Calculated properties

compound, symmetry, case, method, remark, result
Fe2AlB2, Cmmm, "Zn substituting for Al, 20% Zn", PBEsol+DMFT, -, largest lasting moment of a d shell in the paramagnet 0.691 μB; largest instantaneous moment of a d shell 1.774 μB
LuScS₂Br₂, Pmm2, -, HSE06+D3(BJ), -, calculated band gap 3.2 eV
Mg₂CdHgTe₄, P3m1, -, hybrid DFT (HSE06), -, formation energy -0.7 eV/atom
In₄GaAlSb₆, C2, "tin atom occupying an indium lattice site (site 1 of 4), 25% Sn-doped", rev-vdW-DF2, -, density of states within about 0.4 eV of the Fermi level 0.420 states/eV per atom
Fe2Zr3Si4, C2/m, "(010) surface, 3.9 Å film", PBEsol+DMFT, -, largest lasting moment of a d shell in the paramagnet 0.322 μB; largest instantaneous moment of a d shell 1.722 μB; mass enhancement of the quasiparticles 1.239
CdZnGe₂O₆, C2/c, -, DFT (PBEsol), -, volume 13 Å³/atom
IrCo₄Ni₃ (112̄0) surface, P3m1, 3.8-Å-thick slab, DFT (PBEsol), -, work function 4.6 eV
MgCdIn₄O₈, C2/m, "titanium atom occupying an indium lattice site (6-fold site), site fraction 1/8", r2SCAN+SOC, doubtful: it includes the strain energy of another functional's geometry, substitution energy -3.4 eV
MnOF₂ (010) surface, P2₁/c, 12.3-Å-thick slab, hybrid DFT (HSE06), -, largest spin moment on one atom 4.127 μB
NiCu₄Al₂ (010) surface, Cm, 3.6-Å-thick slab, hybrid DFT (HSE06), -, calculated band gap 0.0 eV
Y₂CI₂, R3̄m, -, PET-OMAD-S+D3(BJ) (machine-learned potential), -, bulk modulus 43 GPa
ZrRu₁₇, C2/m, intermediate defect pair, DFT (r2SCAN), -, density of states within about 0.4 eV of the Fermi level 0.849 states/eV per atom
GaAlNSb, Cc, "(010) surface, 3.7 Å film", LDA (VWN), doubtful: it includes the strain energy of another functional's geometry, surface energy 0.4 J/m2
NbV₆Mo₂, C2/m, -, PET-MAD-S 1.6 (machine-learned potential), -, bulk modulus 159 GPa
BaPb₄Se₅ (010) surface, Immm, 6.2-Å-thick slab, DFT (r2SCAN), -, surface energy 0.2 J/m2
ZrPdAg, P4/nmm, "hafnium atom occupying a zirconium lattice site, site fraction 1/8", r2SCAN+SOC, -, density of states within about 0.4 eV of the Fermi level 0.596 states/eV per atom